Computed values

Compound; Symmetry; Theory; Remark; Formation energy referenced to the Fm-3m phases of PdTl2Cl6 and PdTl2Br6 [meV/atom]
tetragonal Tl2PdBr5Cl; I4mm; HSE06 hybrid DFT; doubtful: the cell and its end members may not have kept one structure; 1.285